compound & space group & system & functional & remark & result \\
\hline
HfSnO4(100) slab & Pmma & - & r2SCAN meta-GGA & - & surface energy 1.23 J/m^2 \\
chalcopyrite CdSnAs2(102) slab & - & - & r²SCAN+rVV10 & - & surface energy 0.70 J/m^2 \\
chalcopyrite CdSiAs2 & - & - & Boltzmann equation in r²SCAN & - & fractional contribution of intermode tunnelling to κph at T = 300 K from the phonon Boltzmann equation in r2SCAN 1.52 %; max-to-min anisotropy ratio of the phonon thermal conductivity at 300 K from r²SCAN BTE calculations 1.11; smallest eigenvalue of the κL tensor at 300 K (r2SCAN-BTE) 7.14 W/m-K; mean fractional phonon linewidth at T = 300 K from r²SCAN Boltzmann transport calculations 0.99 %; average lattice thermal conductivity at 300 K (r2SCAN) 7.7 W/m-K \\
In2Ti2O7 & C2/m & temperature: 300 & HSE06 hybrid DFT & - & largest eigenvalue of the κl tensor at 300 K (HSE06 + BTE) 6.70 W/m-K; orientation-averaged phonon thermal conductivity at 300 K excluding phonon-isotope scattering (BTE with the HSE06 hybrid functional) 6.52 W/m-K; 4ph share of the total scattering rate of heat-carrying phonons at 300 K (HSE06 phonon BTE) 8.9 %; κ-weighted median phonon MFP (HSE06, BTE, 300 K) 45.4 nm; BTE-calculated a-axis lattice thermal conductivity κL at T = 300 K at the HSE06 level 6.60 W/m-K; lattice thermal conductivity along the b axis at 300 K from the Boltzmann transport equation with HSE06 6.43 W/m-K \\
MnPtO4(100) slab & I41md & - & r2SCAN meta-GGA & - & electron work function 7.10 eV \\
Co2AlSi & Fm-3m & - & r2SCAN meta-GGA & - & B0 222 GPa \\
MgAl2GeN4 & Pmn21 & temperature: 300 & Boltzmann equation in PET-MAD, on a structure that the potential relaxed and DFT didn't & - & average κL at 300 K (MLIP, BTE) 83.09 W/m-K; BTE-calculated κ_latt in the direction of easiest heat flow at 300 K (ML interatomic potential) 84.76 W/m-K; lattice contribution to the thermal conductivity at 300 K, minimized over direction (Boltzmann equation, ML interatomic potential) 80.97 W/m-K; lattice thermal conductivity anisotropy ratio κ_max/κ_min at 300 K (BTE, machine-learned potential) 1.05; mean lattice contribution to the thermal conductivity at 300 K with all elements monoisotopic (Boltzmann equation, machine-learnt potential) 90.68 W/m-K; mean relative phonon linewidth at 300 K (BTE, machine-learning potential) 0.32 % \\
pyrochlore Y2Ge2O7 & Fd-3m & - & HSE06 hybrid DFT & - & computed Eg 5.19 eV \\
TaV2C & I4/mmm & - & r2SCAN meta-GGA & - & mean atomic volume 12.5 A^3/atom \\
YNbN2 & P63/mmc & - & r2SCAN meta-GGA & without scattering by electrons & r2SCAN-BTE κl ∥ a at 300 K 96.28 W/m-K; r2SCAN lattice thermal conductivity κL in the b direction at 300 K from the phonon Boltzmann equation 96.28 W/m-K; c-axis phonon thermal conductivity κph at T = 300 K (Boltzmann transport equation, r²SCAN meta-GGA) 58.78 W/m-K; r2SCAN-BTE orientationally averaged lattice thermal conductivity at 300 K in the isotopically pure limit 83.81 W/m-K; highest principal lattice thermal conductivity (LTC) at 300 K from an r2SCAN phonon BTE calculation 96.28 W/m-K \\
Sc7Au2Te2 & Imm2 & - & r2SCAN meta-GGA & - & modulus of rigidity (G) 40 GPa; modulus of elasticity in tension 102 GPa \\
orthorhombic BeSiN2 & Pna21 & - & MPB, on r²SCAN with the gap of HSE06 & - & smallest distance between the centers of two waveguides for 1310 nm light 2074 nm \\